Simulation summary

When Pd$_{16}$S$_{7}$ in I$\bar{4}$3m, cubic (crystal structure from r2SCAN) is calculated with LAK, the product ρλ of resistivity and mean free path (constant mean free path) is 27.7 ×10⁻¹⁶ Ω m². When the etch step (*O)3SiCl + HF(g) + H2O(g) → (*O)3SiF + HCl(g) + H2O(g) (HF replacing Cl, with H2O as the proton's relay) on Cl-terminated α-cristobalite SiO$_{2}$(101) (4.9 Cl nm⁻²) (1.63 nm² surface cell) is calculated with HSE06-D3(BJ)//r2SCAN+rVV10 with a CCSD(T) cluster correction (remark: r2SCAN+rVV10 missed its lab check on barriers; a higher saddle may lie on the way), the activation barrier (from the adsorbed state) is 0.99 eV, the transition-state energy (relative to the separated reactants) is 0.34 eV and the reverse barrier (from the adsorbed products) is 1.35 eV. We ran ωB97M-V//PBE0-D3(BJ) on the gas-phase reaction Mg(NHMe)2 → Mg(NHMe) + NHMe (remark: not checked against measurements) and found that its bond dissociation enthalpy at 298 K is 314.1 kJ/mol, its Gibbs energy of reaction at 298 K and 1 bar is 266 kJ/mol, its Gibbs energy of reaction at 500 K and 1 bar is 231 kJ/mol and its Gibbs energy of reaction at 700 K and 1 bar is 196 kJ/mol. When aqueous [Ir(NH3)5(H2O)]⁴⁺ (octahedral, doublet) is calculated with ωB97M-V/SMD//B3LYP-D4 with no outer waters, the HOMO energy is -12.566 eV, the LUMO energy (may be a diffuse state) is -4.181 eV, the continuum solvation energy is -3263.0 kJ/mol and the dipole moment (about the center of mass) is 0.24 D. When Si–O scission (cluster: Si(OSiH$_{3}$)(CH$_{3}$)$_{2}$-OSiH$_{3}$, model for: low-k OSG, etchant: HF, solvent: water) (3 additional explicit H₂O, etchant at 1 mol L⁻¹, associative reaction path) is calculated with ωB97M-V/SMD//B3LYP-D4 (remark: this method missed its lab check), the Gibbs energy barrier at 25 °C (largest rise from the reactants or any minimum reached first) is 89.6 kJ/mol, the log10 of the Eyring rate per bond in s⁻¹ (25 °C, 1 mol/L of etchant) is -2.9 and the log10 of the second-order Eyring rate constant per bond in L mol⁻¹ s⁻¹ (25 °C, dilute limit) is -2.9. We ran HSE06 on r2SCAN geometries on an O atom (bonded to 2 In and 1 Ga; to 1 In and 2 Ga without the defect; 2.31 Å from the defect) at interstitial H (charge -1; as a hydroxyl; nearest metals Ga at 2.5 Å, In at 2.6 Å, Ga at 2.6 Å, In at 2.8 Å and Ga at 2.9 Å) in amorphous indium gallium oxide with an atomic In:Ga ratio of 1:2 (remark: such values missed their lab check; a learned potential made the glass; metals trap two of the electrons, and in HSE06 such forms are almost never as stable as charge +1; includes a lasting rearrangement of the glass) and found that its quadrupole coupling C_Q of ¹⁷O is 6.80 MHz. When an isolated pair of neutral Mg and Cr atoms (lowest electronic state found, relative to the separate atoms) is calculated with scalar-relativistic LDA (remark: not checked against measurements), the interaction energy (1 Å apart) is 62.06 eV, the interaction energy (1.1 Å apart) is 39.88 eV, the interaction energy (1.2 Å apart) is 25.96 eV, the interaction energy (1.3 Å apart) is 17.57 eV, the interaction energy (1.4 Å apart) is 12.20 eV and the interaction energy (1.5 Å apart) is 8.619 eV. When Mo in Im$\bar{3}$m, cubic (under uniaxial strain perpendicular to (111), in-plane lattice parameters fixed) is calculated with GGA-PBEsol (remark: past the first instability in r2SCAN), the true tensile stress (at 51% tensile strain) is 45.1 GPa. We ran r2SCAN ΔSCF on r2SCAN+rVV10 geometries on a surface Hf atom (bonded to 6 O, and to F of the adsorbate; 0.9 Å below the adsorbate-free surface's top heavy atom; one of 3 alike) beside reacted F2 (split into 2 × F (on Hf)) on clean monoclinic HfO$_{2}$($\bar{1}$11) slab (areal coverage of 0.76 per square nanometer) (remark: its lab check passed, but had no case like this; its calibration, in a metal, may not carry over; other products may be lower; less sure for a transition metal in a compound) and found that its core-level Hf 4f7/2 binding energy (from the vacuum level of the adsorbate-free surface, calibrated to one measured line) is 21.55 eV. We ran rev-vdW-DF2 on the band of the bend of GeH bonded to three Ge (the lower in wavenumber of 2 such; one mode per cell) at the reacting site after the step O-H* + Hf(NMe2)4 → O-Hf(NMe2)3* + HNMe2 on 2×1-reconstructed (100) face of germanium with each row consisting of identically oriented OH–Ge–Ge–H dimers (cell area 1.3 nm²) (remark: not checked against measurements; the product may have lower forms) and found that its infrared intensity (per cell, field normal to the surface) is 0.0 km/mol. When the aqueous equilibrium [Ga(C2H6O7P2)(H2O)4]⁺ ⇌ [Ga(C2H6O7P2)(OH)(H2O)3] + H⁺ (ligand, in any protonation state: 1-hydroxyethane-1,1-diphosphonate) is calculated with PBE0-D3(BJ)/SMD//B3LYP-D4 with no outer waters and a literature proton hydration energy (remark: the same calculation in ωB97M-V/SMD missed its lab check; the method's mean absolute error on like measurements is 4.1 log units), the pKa at 25 °C is 3.2. We ran r2SCAN+rVV10 on the reaction Si (adatom) + Ge (top layer) → Si (top layer) + Ge (adatom) (incorporation of an adatom) on clean Ge-terminated Si(001)-(2×1) (2.36 nm² surface cell) and found that its mean length of the Si atom's bonds to the host (as an adatom) is 2.42 Å and its mean length of the Si atom's bonds to the host (in the top layer) is 2.42 Å. We ran r2SCAN ΔSCF on r2SCAN+rVV10 geometries on a C atom (bonded to 2 H, O and C; one of 3 alike) of gaseous triethoxyarsine (As(OEt)3) (isolated molecule) (remark: its lab check passed, but lacked some of these elements) and found that its core-level C 1s binding energy (from the vacuum level, calibrated to one measured line) is 291.98 eV, its core-level C 1s binding-energy shift (relative to C bonded to 4 H in gaseous CH4) is 1.14 eV, its initial-state part of the C 1s shift (relative to C bonded to 4 H in gaseous CH4) is 1.95 eV and its final-state (screening) part of the C 1s shift (relative to C bonded to 4 H in gaseous CH4) is -0.81 eV. We ran HSE06 on r2SCAN geometries on an O atom (bonded to 2 Ga and 1 Zn; 3.58 Å from the defect) at an O vacancy (charge 0; the missing O was bonded to 2 Ga and 1 Zn; nearest metals Ga at 1.4 Å, Zn at 1.8 Å, Ga at 2.1 Å, Ga at 3.3 Å and Zn at 3.3 Å) in amorphous gallium zinc oxide with an atomic Ga:Zn ratio of 1:1 (remark: such values missed their lab check; a learned potential made the glass) and found that its quadrupole coupling C_Q of ¹⁷O is 6.09 MHz. We ran r²SCAN on a Si vacancy near the interface of pseudomorphic Si0.5Ge0.5 on Si(001) (0.7 Å into the Si from interface 1, at a site bonded to 1 Ge + 3 Si) (remark: one site in one model; one charge is only metastable; the defect moves or rebonds away from this site; a nearby site is lower; a lower state of another sort isn't counted; the same calculation in HSE06 missed its lab check) and found that its transition level above valence band of Si0.5Ge0.5 (0/-1) is -0.45 eV. We ran scalar-relativistic r2SCAN on an isolated pair of neutral Y and I atoms (lowest electronic state found, head-on collision, by centre-of-mass energy) (remark: not checked against measurements) and found that its distance of closest approach (at 1000 eV) is 0.704 Å and its distance of closest approach (at 3000 eV) is 0.4981 Å. When the gas-phase reaction Sc(NEtMe)3 + NH3 → Sc(NH2)(NEtMe)2 + HNEtMe is calculated with PBE0-D3(BJ) (remark: not checked against measurements; the saddle lies below the separated products; the reactants first form a complex; the barrier from the reactants' complex may be much higher), the activation enthalpy at 298 K (one step, from separated reactants) is -66.5 kJ/mol and the activation entropy at 298 K and 1 bar (one step, from separated reactants) is -154 J/(mol K). When a neutral Cd atom interacting with a neutral Cs atom in vacuum (lowest-energy state found, zero impact parameter, as a function of c.m. collision energy) is calculated with scalar-relativistic Hartree-Fock (remark: not checked against measurements), the distance of closest approach (at 1 eV) is 3.059 Å, the distance of closest approach (at 3 eV) is 2.522 Å, the distance of closest approach (at 10 eV) is 1.997 Å, the distance of closest approach (at 30 eV) is 1.616 Å, the distance of closest approach (at 100 eV) is 1.270 Å and the distance of closest approach (at 300 eV) is 1.006 Å. When an O atom (bonded to 2 Ga and 1 Zn; 3.23 Å from the defect) at an O vacancy (charge 0; the missing O was bonded to 1 In, 1 Ga and 2 Zn; nearest metals Ga at 1.6 Å, Zn at 1.8 Å, In at 2.2 Å, Zn at 2.6 Å and Ga at 3.5 Å) in reduced-density amorphous InGaZnO$_{4}$ (ρ = 5.53 g cm⁻³) is calculated with r²SCAN (remark: such values missed their lab check; a learned potential made the glass), the quadrupole coupling C_Q of ¹⁷O is 4.78 MHz and the field-gradient asymmetry η is 0.79. We ran transition-state theory on rev-vdW-DF2//r2SCAN+rVV10 on the reaction Ru(dmbd)(CO)3 → C9H9O3Ru* + H* (dissociative adsorption; dmbd = 2,3-dimethylbutadiene) on Ru(0001) clean surface (1.01 nm² surface cell) (remark: r2SCAN+rVV10 missed its lab check on barriers; a lower path may exist) and found that its log10 of the rate constant of crossing the barrier in s⁻¹ (from the adsorbed state, 100 °C) is -2.3, its log10 of the rate constant of crossing the barrier in s⁻¹ (from the adsorbed state, 200 °C) is 0.9, its log10 of the rate constant of crossing the barrier in s⁻¹ (from the adsorbed state, 300 °C) is 3.0 and its log10 of the rate constant of crossing the barrier in s⁻¹ (from the adsorbed state, 400 °C) is 4.6. When Ru on V's site in V2AlC in P63/mmc is calculated with RPBE on r2SCAN geometries (remark: not checked against measurements), the solution energy (against bulk Ru and bulk V) is 1.09 eV. We ran scalar-relativistic r2SCAN on a neutral Cl atom interacting with a neutral I atom in vacuum (most stable electronic state found within the spin-unrestricted approach) and found that its expectation value of S² (2 Å apart) is 0.00 and its expectation value of S² (2.2 Å apart) is 0.00. We ran transition-state theory on optB88-vdW//r2SCAN+rVV10 on the reaction Hf(OtBu)4 → C16H35HfO4* + H* (by C-H scission; Hf(OtBu)4 = tetrakis(tert-butoxo)hafnium) at a full inhibitor layer of acetylacetone (enol) (bound by Hacac → C5H7O2* + ½ H2; 2.7 per nm²), less one molecule per cell, on bare Cu(111) surface (1.48 nm² periodic slab, gas held at 10 Pa) (remark: not checked against measurements; assumes that the H is carried off; the inhibitors move aside, over an unknown barrier; with estimated vibrations) and found that its log10 of the net rate per site in s⁻¹, ignoring competing reactions (150 °C) is -7.0, its log10 of the net rate per site in s⁻¹, ignoring competing reactions (250 °C) is -6.8 and its log10 of the net rate per site in s⁻¹, ignoring competing reactions (350 °C) is -6.5. When the gas-phase reaction MoO2Cl2 + C6H5OH → MoO2(OC6H5)Cl + HCl (second reactant: a molecular model of a phenolic hydroxyl; surface modeled: an oxidised carbon mask, or a resist) is calculated with ωB97M-V//ωB97X-D3(BJ) (remark: not checked against measurements), the activation enthalpy at 298 K (from separated reactants, singlet path) is 40.8 kJ/mol.